Within r2SCAN, a neutral lanthanum vacancy in LaPd2Ga (Pnma, #62) (La-rich) is found to have an energy of formation with atoms fixed at their unrelaxed positions of 3.89 eV and a total magnetic moment change ΔM of 0.0 μ_B.
Nitrogen substituting for sulfur in wittichenite (BiCu3S3) (site 4a at 0.1 0.83 0.06) was studied in HSE06, where its transition level ε(0/-) measured from the VBM equals 0.56 eV and its transition level ε(0/-) measured down from the CBM equals 1.15 eV.
Within r2SCAN, a (101)-oriented surface of CaNi5Ge3 (P4/mbm, #127) (2 Ni termination above 2 Ni and NiGe2 and, on the other side, 2 Ni termination above NiGe2) is found to have a mean surface excess energy per unit area of 1.51 J/m2 and an isotropic part of the mean tensile surface stress of 0.9 N/m.
Within r2SCAN, a (10-17)-oriented surface of SrCaO2 (R-3m, #166) (a half-occupied layer of Sr termination above O) is found to have an energy of occupied surface states above the valence band maximum of 0.11 eV, a surface LUMO depth below the bulk conduction band minimum of 1.29 eV and a mean tensile surface stress (τ_11 + τ_22)/2 of 0.8 N/m.
A (010)-oriented surface of V2SiO4 (Pnma, #62) (a half-occupied layer of V termination above O) was studied in r2SCAN+U, where its surface relaxation Δz of the outer V atoms (relative to the slab center, outward positive) equals -0.38 Å.
A (110)-oriented surface of CoGa2F9 (C2/m, #12) (a half-occupied layer of F termination above CoF, from the bulk band edges) was studied in HSE06, where its E_vac − E_CBM equals 7.15 eV.
Within r2SCAN, a (100)-oriented surface of Pt2GaSn (P2_1/m, #11) (2 Pt termination above Sn) is found to have a surface relaxation Δz of the outer Pt atoms (relative to the slab center, outward positive) of -0.17 Å.
Ruthenium substituting for yttrium in YAG (Y3Al5O12) (Ia-3d, #230) was studied in HSE06, where its full width at half maximum of the emission band at 300 K for hole capture at charge -1 equals 0.72 eV.
Co(AsF6)2 (P-1, #2) was studied in r2SCAN+U+rVV10, where its center-to-center distance between adjacent layers in the bulk equals 7.95 Å and its shortest interatomic distance between layers equals 2.82 Å.
Within r2SCAN with HSE06 band edges, vanadium substituting for lanthanum in La4Si2O7S3 (I4_1/amd, #141) (site 16h at 0 0.01 0.34) (remark: further charges may be stable) is found to have a spectral width of the emission at T = 300 K (e⁻ capture, initial q = 0) of 0.52 eV.
Hydrogen in an interstitial position complexed with carbon substituting for aluminum in alpha-Al2O3 (R-3c, #167) was studied in HSE06, where its net magnetic moment of the defect with charge 0 equals 0 μ_B.
Within r2SCAN+rVV10, a (10-11)-oriented surface of BaCa2Se3 (P-3m1, #164) (a half-occupied layer of Ba termination above Se, from the bulk band edges) is found to have an IP of 4.21 eV.
Nb on W's site next to interstitial H in 2H-WS2 (P63/mmc) was studied in r2SCAN, where its binding energy of the complex (Nb_{W}′ + H_{i}^{•} -> (Nb_{W}–H_{i})^{×}, energy released on pairing) equals 0.77 eV.
Within HSE06, oxygen substituting for carbon complexed with nitrogen substituting for carbon in 3C-SiC is found to have a transition level ε(3+/2+) measured from the VBM of 1.51 eV, a transition level ε(3+/2+) measured down from the CBM of 0.72 eV, a transition level ε(2+/+) measured from the VBM of 1.88 eV and a transition level ε(2+/+) measured down from the CBM of 0.35 eV.
Within r2SCAN with HSE06 band edges, F on O's site in BaPd(PO4)2 (C2/m) (site 4i at 0.32 0 0.88, in equilibrium with the phases into which the crystal would decompose) (remark: further charges may be stable) is found to have a formation energy E_f of the defect with charge +1 for a Fermi level at the top of the valence band of -0.89 eV and a formation energy E_f of the defect with charge 0 for a Fermi level at the top of the valence band of 0.66 eV.
Within HSE06, germanium substituting for zirconium complexed with aluminum substituting for zirconium in m-ZrO2 is found to have a net magnetic moment of the defect with charge 0 of 1 μ_B, a net magnetic moment of the defect with charge -1 of 0 μ_B and a net magnetic moment of the defect with charge -3 of 0 μ_B.
Hydrogen in an interstitial position in Rb4Th2(P2Se6)3 (P-1, #2) was studied in r2SCAN+rVV10 with HSE06 band edges, where its transition level ε(+/-) measured from the VBM equals 1.31 eV and its transition level ε(+/-) measured down from the CBM equals 1.03 eV.
Within HSE06, the zirconium–vacancy pair moving on the hafnium sublattice in polar orthorhombic HfO2 (-4 charge state) (remark: The r2SCAN search in 96 sites also met a path whose top is at only about 2.3 eV; this method missed its lab check) is found to have a migration energy within the (0 1 0) plane of 2.80 eV.
The tantalum self-interstitial in scheelite-type YTaO4 was studied in r2SCAN with HSE06 band edges (remark: further charges may be stable), where its full width at half maximum of the emission band at 300 K for hole capture at charge +3 equals 0.68 eV.
Copper in an interstitial position in Si2(CN2)N2 (Aea2, #41) was studied in r2SCAN with HSE06 band edges (remark: further charges may be stable), where its zero-phonon line for hole capture in charge state -1 equals 3.31 eV, its relaxation energy E_rel (hole capture, initial charge -1) equals 0.97 eV, its average phonon energy for hole capture in charge state -1 equals 114 meV, its lower bound on the HR factor for hole capture at charge -1 equals 8.5, its classical hole capture barrier from the configuration coordinate diagram (initial charge -1) equals 1.40 eV and its peak photon energy emitted if hole capture by the -1 charge state is radiative equals 2.33 eV.
Within r2SCAN with HSE06 band edges, magnesium substituting for yttrium in Y2SiO5 (P2_1/c, #14) (site 4e at 0.03 0.13 0.23) (remark: further charges may be stable) is found to have a no. of unpaired e⁻ (charge +2) of 1, a no. of unpaired e⁻ (charge 0) of 1 and a no. of unpaired e⁻ (charge -1) of 0.00.
Within HSE06, a (001)-oriented surface of pyrophyllite dehydroxylate (Al2Si4O11) (2 O termination above O, from the bulk band edges) is found to have an E_vac − E_CBM of 1.98 eV.
Carbon substituting for nitrogen in Zn2GaPN4 (I-4, #82) was studied in HSE06, where its transition level ε(+/0) measured from the VBM equals 0.37 eV, its transition level ε(+/0) measured down from the CBM equals 3.51 eV, its transition level ε(0/-) measured from the VBM equals 1.37 eV and its transition level ε(0/-) measured down from the CBM equals 2.51 eV.
A (110)-oriented surface of LaPtO3 (Pbcm, #57) (2 O termination above La) was studied in r2SCAN, where its mean tensile surface stress (τ_11 + τ_22)/2 equals 0.0 N/m.
Within HSE06, carbon in an interstitial position complexed with gold at a substitutional site in c-Si (remark: Au_Si–C_i(-1) can rearrange into a lower defect; Au_Si–C_i can rearrange into a lower defect) is found to have a binding energy of the complex (Fermi level in the middle of the gap, energy released on pairing) of 1.48 eV.
Within r2SCAN, the (510) surface of Ni3Pd7 (C2/m) (ending in Ni3Pd7 over Ni3Pd7) is found to have a vacuum work function of 4.84 eV.
Within DD-RSH-CAM, vanadium substituting for aluminum in Ag2Al2SeS3 (C2, #5) is found to have a transition level ε(+/0) measured from the VBM of 0.18 eV, a transition level ε(+/0) measured down from the CBM of 3.39 eV, a transition level ε(0/-) measured from the VBM of 2.33 eV and a transition level ε(0/-) measured down from the CBM of 1.24 eV.
Co2As (Amm2, #38) was studied in r2SCAN, where its Co–As nearest-neighbor distance equals 2.23 Å.
A (100)-oriented surface of Mn2FeAl3 (P4/mmm, #123) (a half-occupied layer of Mn2Fe termination above 3 Al) was studied in r2SCAN, where its m_loc of the uppermost Mn sites equals 3.89 μ_B and its m_loc of the uppermost Fe sites equals 2.87 μ_B.
Selenium substituting for sulfur in 2H-MoS2 (P6_3/mmc, #194) was studied in HSE06, where its net magnetic moment of the defect with charge 0 equals 0 μ_B.
Within r2SCAN with HSE06 band edges, magnesium substituting for copper in kesterite Cu2ZnGeS4 (site 2c at 0 0.5 0.25, in the growth that favours it most) (remark: further charges may be stable) is found to have a defect formation energy E^f for a mid-gap Fermi level of 0.78 eV.
Antisite sulfur on the mercury sublattice in HgCdS2 (Pmn2_1, #31) was studied in r2SCAN+rVV10 with HSE06 band edges (remark: further charges may be stable), where its zero-phonon line (ZPL) for electron capture at q = +1 equals 0.66 eV, its reorganisation energy λ for electron capture by a centre of charge +1 equals 0.49 eV, its mean phonon energy ħω for electron capture at q = +1 equals 18 meV and its classical activation energy for non-radiative electron capture by a centre of charge +1 equals 0.02 eV.